DFT results

## MgZr₆Bi₂ [P-62m], (10-10) face, thickness t = 6.7 Å
PBEsol results
near-Fermi-level density of states (DOS, window half-width ≈ 0.2 eV): 1.559 states/eV per atom

## AgInSn₃ [C2/m], (110) face, thickness t = 12.7 Å
r²SCAN results
work function Φ: 4.21 eV

## Ca₂BiF [P2₁/c], (001) face, thickness t = 13.8 Å
HSE06 results
E_vac − E_VBM: 3.66 eV

## ScZrSnC [P6₃mc]
PET-OMAD-S (machine-learned potential) results
E_f: -0.82 eV per atom

## Zr₂Nb [P4/nmm], (100) face, thickness t = 8.3 Å
optPBE-vdW results
near-Fermi-level density of states (DOS, window half-width ≈ 0.2 eV): 1.472 states/eV per atom

## GaP [P42/mnm], (001) surface, 5.8 Å film
HSE12 results
calculated band gap Eg: 1.50 eV
expt.: bulk GaP (F-43m): band gap = 2.27 eV

## ScCr₂Te₄ [C2/m], (001) face, thickness t = 18.4 Å
HSE06 results
maximum local spin moment: 3.715 μ_B

## NbRh₅, film with its surfaces parallel to the (100) planes, ~8 Å thick
HSE06 results
calculated band gap Eg: 0.00 eV

## Au₆Cu₅ [Immm], (001) face, thickness t = 17.8 Å
r²SCAN+SOC results
remark: doubtful: it includes the strain energy of another functional's geometry
E_surf: 1.25 J/m²

## Pt₄Cu [I4/m], (100) face, thickness t = 9.1 Å
LDA results
work function Φ: 5.33 eV

## K₂AgNiBr₆ [R-3], (10-10) face, thickness t = 6.3 Å
PBEsol results
E_vac − E_VBM: 5.94 eV

## Na₂LiCoH₆ [P-3m1]
PBEsol results
elastic stiffness constant C33: 70.38 GPa
elastic stiffness constant C44: 7.34 GPa
VRH Poisson's ratio: 0.203
longitudinal wave speed cL in a polycrystal: 4.774 km/s
polycrystalline shear wave velocity: 2.914 km/s
Debye characteristic temperature from elastic data: 439.5 K

## BaYF₅ [P4/mmm], Gd-on-Y substitution, 1 out of 4
TASK results
M_tot per cell: 7 μ_B
maximum local spin moment: 6.754 μ_B

## Cu₆Zn₅Al [Cmmm], (010) face, thickness t = 18.9 Å
HSE12s results
calculated band gap Eg: 0.00 eV

## hexagonal HfB₂
rev-vdW-DF2 results
near-Fermi-level density of states (DOS, window half-width ≈ 0.4 eV): 0.097 states/eV per atom

## Ta₄MoCr [P4/mmm]
HSE03 results
calculated band gap Eg: 0.00 eV

## CaH₂CdO₂Cl₂ [P3m1], neutral missing H atom (site 2 of 2), cell size N_atoms = 32
PBEsol results
M_tot per cell: 1 μ_B
maximum local spin moment: 0.800 μ_B

## Mg₂Ta₂Ir₃ [R-3m], Pt-on-Ir substitution (11-fold site), 1 out of 12
r²SCAN-L results
near-Fermi-level density of states (DOS, window half-width ≈ 0.4 eV): 0.378 states/eV per atom

## HfMoPt4Si6 [Pm], neutral Si vacancy (next to 2 Hf, 4 Pt and 2 Si), 24-atom cell
OFR2 results
near-Fermi-level density of states (DOS, window half-width ≈ 0.4 eV): 0.299 states/eV per atom

## Ti2Pd5 [C2/c]
PBEsol results
near-Fermi-level density of states (DOS, window half-width ≈ 0.4 eV): 0.724 states/eV per atom
VRH shear modulus G: 57.12 GPa
aggregate Young's modulus Y (VRH): 155.5 GPa
VRH Poisson's ratio: 0.362
longitudinal wave speed cL in a polycrystal: 5.112 km/s
polycrystalline shear wave velocity: 2.380 km/s

## HfZrAs₂S₂ [C2], Ge-on-As substitution, 1 out of 10
r²SCAN results
near-Fermi-level density of states (DOS, window half-width ≈ 0.4 eV): 0.185 states/eV per atom

## SnGeSSe3 [P21/m], sheet, 1 layer
LDA results
cleavage energy Ecl: 0.21 J/m²

## In₇P₆As [Imm2], Ge-on-P substitution (site 3 of 3), 1 out of 12
BEEF-vdW results
substitution energy E_sub: 1.39 eV

## V₆IrAl [Pm-3]
LDA results
near-Fermi-level density of states (DOS, window half-width ≈ 0.4 eV): 1.015 states/eV per atom

## B2 CaCd [Pm-3m]
MS-B86bl results
near-Fermi-level density of states (DOS, window half-width ≈ 0.4 eV): 0.636 states/eV per atom

## TiMn2Al [Fm-3m], (110) surface, 8.3 Å film
r²SCAN results
remark: doubtful
average nearest-neighbor distance: 2.581 Å
z_max − z_min of the slab's atomic positions: 6.740 Å
minimum atomic pair distance r_min: 2.572 Å

## Bi₄Sb₂Se₄Te₅ [Cm], isolated sheet, 1-layer-thick film
r²SCAN+D3(BJ) results
calculated band gap Eg: 0.91 eV

## Pb₄SnSe₂Te₃ [Imm2], (010) face, thickness t = 9.5 Å
PBEsol results
E_surf: 0.24 J/m²

## ScCoGe [P-62m]
r²SCAN results
near-Fermi-level density of states (DOS, window half-width ≈ 0.2 eV): 0.448 states/eV per atom
VRH shear modulus G: 83.22 GPa
aggregate Young's modulus Y (VRH): 208.7 GPa
elastic stiffness constant C11: 239.8 GPa
elastic stiffness constant C12: 81.96 GPa
elastic stiffness constant C13: 100.3 GPa

## hexagonal MgB₂, Cr-on-Mg substitution, 1 out of 8
PBEsol results
near-Fermi-level density of states (DOS, window half-width ≈ 0.4 eV): 0.246 states/eV per atom
spin polarization around the Fermi energy: -0.61 %
M_tot per cell: 2.424 μ_B
maximum local spin moment: 2.032 μ_B

## CrSnO₂ [P6₃/mmc], Pb-on-Sn substitution, 1 out of 8
rev-vdW-DF2 results
near-Fermi-level density of states (DOS, window half-width ≈ 0.4 eV): 0.199 states/eV per atom
spin polarization around the Fermi energy: 41.66 %
M_tot per cell: 23.7 μ_B
maximum local spin moment: 2.864 μ_B

## kotulskite (PdTe) [P6₃/mmc], (10-10) face, thickness t = 14.4 Å
TM results
work function Φ: 4.83 eV